Simulation summary

rev-vdW-DF2//r2SCAN+rVV10 run on Br-covered Mo(100) at a coverage of 10.1 Br atoms/nm², starting from the clean surface, reaction HBr(g) → Br(surface) + 1/2 H2(g), 0.79 nm² slab cell (remark: r2SCAN+rVV10 missed its lab check; r2SCAN+rVV10's magnetism here may be an artefact) finished: avg. reaction energy, zero to current coverage = -1.98 eV
r2SCAN+rVV10 run on initially bare NiSi(010), in the setting Pnma, whose b is the shortest axis, after adsorbing 21.3 O per nm², reaction O(g) → O(surface), 1.13 nm² cell (remark: not checked against measurements; a rebuilt layer, which a real surface needn't reach; the starting surface has a lower form) finished: avg. reaction energy, zero to current coverage = -6.86 eV
RPBE//r2SCAN+rVV10 run on bare tetragonal SrTiO₃(001), SrO-ended, after 0.8 O per nm² were each replaced by 2 Br, reaction O(surface) + Br2(g) → 2 Br(surface) + 1/2 O2(g), 1.21 nm² slab cell (remark: not checked against measurements) finished: avg. reaction energy, zero to current coverage = -2.16 eV
rev-vdW-DF2//r2SCAN+rVV10 run on initially clean ZrN(100) after adsorption of 9.5 S atoms per nm², reaction S(g) → S(surface), 0.84 nm² slab cell (remark: not checked against measurements; a rebuilt layer, which a real surface needn't reach; the slab may be too thin) finished: avg. reaction energy, zero to current coverage = -4.52 eV
rev-vdW-DF2//r2SCAN+rVV10 run on β-Si₃N₄(101̄0) with 4.5 NH₂ and 4.5 NH per nm², in which F has replaced 3.0 NH₂ per nm², reaction NH2(surface) + 1/2 F2(g) → F(surface) + 1/2 N2(g) + H2(g), 1.32 nm² slab cell (remark: not checked against measurements) finished: avg. reaction energy, zero to current coverage = -2.87 eV
RPBE//r2SCAN+rVV10 run on initially bare GaN(10-10), after replacing 2 N by 3 O at 3.0 places per nm², reaction 2 N(surface) + 3/2 O2(g) → 3 O(surface) + N2(g), 0.99 nm² slab cell (remark: not checked against measurements) finished: avg. reaction energy, zero to current coverage = -8.13 eV
RPBE//r2SCAN+rVV10 run on initially bare Rh(100), after adsorbing 10.5 N per nm², reaction N(g) → N(surface), 1.15 nm² cell (remark: r2SCAN+rVV10 missed its lab check; a rebuilt layer, which a real surface needn't reach; r2SCAN+rVV10's magnetism here may be an artefact) finished: avg. reaction energy, zero to current coverage = -4.71 eV
HSE06//r2SCAN+rVV10 run on Ge(100)-(2×1), with one OH and one H on each dimer, and every OH on the same side of the row, after replacing 3.1 OH per nm² by F, reaction OH(surface) + HF(g) → F(surface) + H2O(g), 1.28 nm² cell (remark: r2SCAN+rVV10 missed its lab check on metals) finished: avg. reaction energy, zero to current coverage = -0.30 eV, ΔEr averaged over the coverage interval starting at 2.3 nm⁻² and ending at this coverage = -0.32 eV
rev-vdW-DF2//r2SCAN+rVV10 run on H-covered Co(0001) at a coverage of 4.8 H atoms/nm², starting from the clean surface, reaction H(g) → H(surface), 0.63 nm² slab cell (remark: r2SCAN+rVV10 missed its lab check) finished: avg. reaction energy, zero to current coverage = -2.95 eV
r2SCAN+rVV10 run on initially bare cubic TaN(100), after adsorbing 20.8 O per nm², reaction O(g) → O(surface), 0.77 nm² cell (remark: not checked against measurements; a rebuilt layer, which a real surface needn't reach; r2SCAN+rVV10's magnetism here may be an artefact; the slab may be too thin; the starting surface has a lower form) finished: avg. reaction energy, zero to current coverage = -7.22 eV
RPBE//r2SCAN+rVV10 run on initially bare 4H-SiC(11-20), after adsorbing 0.9 O per nm², reaction 1/2 O2(g) → O(surface), 1.07 nm² cell (remark: r2SCAN+rVV10 missed its lab check on metals; a rebuilt layer, which a real surface needn't reach; this coverage is unstable against its neighbours, or a lower structure was missed) finished: avg. reaction energy, zero to current coverage = -2.53 eV
RPA@PBEsol//r2SCAN+rVV10 run on initially clean α-Al₂O₃(0001) surface with 2.9 O atoms per nm² each replaced by 2 Cl, reaction O(surface) + 2 HCl(g) → 2 Cl(surface) + H2O(g), 1.37 nm² slab cell (remark: not checked against measurements; a rebuilt layer, which a real surface needn't reach) finished: avg. reaction energy, zero to current coverage = -1.55 eV
r2SCAN+rVV10 run on initially bare Au(111), after adsorbing 13.7 O per nm², reaction O(g) → O(surface), 0.87 nm² cell (remark: this method missed its lab check; a rebuilt layer, which a real surface needn't reach) finished: avg. reaction energy, zero to current coverage = -2.97 eV
rev-vdW-DF2//r2SCAN+rVV10 run on hydroxylated rutile SnO₂(110) carrying 4.7 atop and 4.7 bridging OH per square nanometre, after 0.8 OH per square nanometre were swapped for Br, reaction OH(surface) + 1/2 Br2(g) → Br(surface) + 1/2 O2(g) + 1/2 H2(g), 1.29 nm² slab cell (remark: not checked against measurements; sensitive to the slab's thickness) finished: avg. reaction energy, zero to current coverage = 1.52 eV
RPBE//r2SCAN+rVV10 run on initially bare Si₀.₅Ge₀.₅(100)-p(2×2) with buckled dimers after adsorption of 9.8 O per nm², reaction 1/2 O2(g) → O(surface), 1.23 nm² slab cell (remark: r2SCAN+rVV10 missed its lab check on metals; a rebuilt layer, which a real surface needn't reach; one random arrangement of the alloy) finished: avg. reaction energy, zero to current coverage = -3.56 eV, ΔEr averaged over the coverage interval starting at 6.5 nm⁻² and ending at this coverage = -3.46 eV
RPBE//r2SCAN+rVV10 run on silicon (111) surface, fully hydrogen-terminated with one H per top Si atom, after adsorbing 5.2 H per nm², reaction 1/2 H2(g) → H(surface), 1.15 nm² slab cell (remark: r2SCAN+rVV10 missed its lab check on metals; a rebuilt layer, which a real surface needn't reach) finished: ΔEr averaged over the coverage interval starting at 3.5 nm⁻² and ending at this coverage = 0.01 eV
HSE06//r2SCAN+rVV10 run on initially clean α-MoO₃(010) surface with 1.5 O atoms per nm² each replaced by 2 Cl, reaction O(surface) + 2 HCl(g) → 2 Cl(surface) + H2O(g), 1.29 nm² slab cell (remark: not checked against measurements; a rebuilt layer, which a real surface needn't reach; the slab may be too thin) finished: avg. reaction energy, zero to current coverage = 0.65 eV, ΔEr averaged over the coverage interval starting at 0.8 nm⁻² and ending at this coverage = 0.38 eV
rev-vdW-DF2//r2SCAN+rVV10 run on hexagonal La₂O₃(0001) dosed from the pristine state to 11.6 adsorbed HCl per nm², reaction HCl(g) → HCl(surface, split or whole), 1.20 nm² slab cell (remark: not checked against measurements; a rebuilt layer, which a real surface needn't reach) finished: avg. reaction energy, zero to current coverage = -1.83 eV, ΔEr averaged over the coverage interval starting at 7.5 nm⁻² and ending at this coverage = -1.49 eV
rev-vdW-DF2//r2SCAN+rVV10 run on initially bare Ru(10-10), after adsorbing 26.2 F per nm², reaction HF(g) → F(surface) + 1/2 H2(g), 0.92 nm² cell (remark: r2SCAN+rVV10 missed its lab check; a rebuilt layer, which a real surface needn't reach; its electronic state is in doubt; r2SCAN+rVV10's magnetism here may be an artefact) finished: avg. reaction energy, zero to current coverage = 0.29 eV
r2SCAN+rVV10 run on N-covered Nb(110) at a coverage of 3.3 N atoms/nm², starting from the clean surface, reaction NH3(g) → N(surface) + 3/2 H2(g), 0.92 nm² slab cell (remark: this method missed its lab check) finished: avg. reaction energy, zero to current coverage = -2.12 eV
RPBE//r2SCAN+rVV10 run on initially bare monoclinic WO3(001), after replacing 2.8 O per nm² by 2 Br each, reaction O(surface) + 2 HBr(g) → 2 Br(surface) + H2O(g), 1.08 nm² cell (remark: not checked against measurements) finished: avg. reaction energy, zero to current coverage = 0.35 eV, ΔEr averaged over the coverage interval starting at 1.8 nm⁻² and ending at this coverage = 0.39 eV
HSE06//r2SCAN+rVV10 run on fluorinated anatase TiO₂(001) with 4.7 terminal F/nm², after 2:1 F-for-O substitution at 2.3 O/nm², reaction O(surface) + F2(g) → 2 F(surface) + 1/2 O2(g), 1.28 nm² slab cell (remark: not checked against measurements; a rebuilt layer, which a real surface needn't reach) finished: avg. reaction energy, zero to current coverage = -4.32 eV
HSE06//r2SCAN+rVV10 run on rearranged form of bare monoclinic ZrO2(001), after replacing 8.4 O per nm² by 2 F each, reaction O(surface) + F2(g) → 2 F(surface) + 1/2 O2(g), 1.07 nm² cell (remark: not checked against measurements; a rebuilt layer, which a real surface needn't reach) finished: avg. reaction energy, zero to current coverage = -5.01 eV
r2SCAN+rVV10 run on diamond(111), with one H on each top C atom, after replacing 13.7 H per nm² by Cl, reaction H(surface) + 1/2 Cl2(g) → Cl(surface) + 1/2 H2(g), 0.88 nm² cell (remark: this method missed its lab check on metals; this coverage is unstable against its neighbours, or a lower structure was missed) finished: avg. reaction energy, zero to current coverage = 1.15 eV